DFT results

LDA (VWN) run on Sc6As3Sb2Bi [C2/m, monoclinic] finished: density of states within about 0.4 eV of the Fermi energy = 0.242 states/eV per atom
DFT-r2SCAN run on NbMoAg2Al4 [Pmm2, orthorhombic], Au incorporated on the Ag sublattice (AuAg) (next to 2 Ag, 6 Al, 2 Mo and 2 Nb), 1-in-8 replacement finished: density of states within about 0.4 eV of the Fermi energy = 0.622 states/eV per atom
DFT-PBEsol run on BaInO3 [Pm-3m, cubic], neutral Ba antisite on the In site (BaIn), calculated in a cell of 35 atoms finished: density of states within about 0.4 eV of the Fermi energy = 0.604 states/eV per atom
DFT-HSE06 run on Hf3ZrBi2P2 [P3m1, trigonal], Ta incorporated on the Zr sublattice (TaZr), 1-in-4 replacement finished: density of states within about 0.4 eV of the Fermi energy = 0.215 states/eV per atom
DFT-r2SCAN run on TiMoCoAl [F-43m, cubic], Mn incorporated on the Mo sublattice (MnMo), 1-in-8 replacement finished: density of states within about 0.4 eV of the Fermi energy = 0.548 states/eV per atom, spin polarization near the Fermi level = 16.75 %, total spin magnetic moment of the cell = 32.58 μ_B, maximum spin magnetic moment on a single atom = 3.653 μ_B
DFT-PBEsol run on Au8Zn2Sn [C2/m, monoclinic] finished: density of states within about 0.4 eV of the Fermi energy = 0.268 states/eV per atom, isotropic shear modulus μ (Hill approximation) = 25.20 GPa, VRH Young's modulus = 71.16 GPa, ν_H = 0.412, polycrystalline longitudinal sound velocity = 3.221 km s⁻¹, transverse acoustic velocity v_T in polycrystalline form = 1.248 km s⁻¹
DFT-PBEsol run on HfGaAl [P4/nmm, tetragonal], Si incorporated on the Ga sublattice (SiGa), 1-in-8 replacement finished: density of states within about 0.4 eV of the Fermi energy = 0.399 states/eV per atom
DFT-PBEsol run on Ca2InGaN2 [P4mm, tetragonal], Y incorporated on the Ca sublattice (YCa) (site 1 of 2), 1-in-8 replacement (remark: doubtful) finished: density of states within about 0.4 eV of the Fermi energy = 0.109 states/eV per atom
HSE03 run on La6SnO12 [R-3, rhombohedral], neutral O self-interstitial (O_i), calculated in a cell of 38 atoms finished: density of states within about 0.4 eV of the Fermi energy = 0.667 states/eV per atom
r2SCAN+rVV10 run on SrNiCuGa [R3m, rhombohedral] finished: density of states within about 0.4 eV of the Fermi energy = 0.506 states/eV per atom
HSE03 run on Ti4Pd [I4/mmm, tetragonal], Nb incorporated on the Ti sublattice (NbTi) (next to 1 Pd and 13 Ti), 1-in-20 replacement finished: density of states within about 0.4 eV of the Fermi energy = 0.880 states/eV per atom
DFT-PBEsol run on Sr2Zn7In [P-4m2], neutral Zn vacancy (site 1 of 5), 30-atom cell finished: density of states within about 0.4 eV of the Fermi energy = 0.491 states/eV per atom
r2SCAN+SOC run on HfRh2Ag [P4/mmm], neutral Hf-on-Ag antisite, 32-atom cell (remark: doubtful) finished: density of states within about 0.4 eV of the Fermi energy = 0.437 states/eV per atom
DFT-PBEsol run on La2Pt4SnSi3 [C222, orthorhombic] finished: density of states within about 0.4 eV of the Fermi energy = 0.519 states/eV per atom
DFT-r2SCAN run on TiV2Mn [Immm, orthorhombic], neutral Ti antisite on the vanadium site (Ti_V), calculated in a cell of 36 atoms finished: density of states within about 0.4 eV of the Fermi energy = 0.983 states/eV per atom
DFT-r2SCAN run on TaWN [P31m] finished: density of states within about 0.4 eV of the Fermi energy = 0.434 states/eV per atom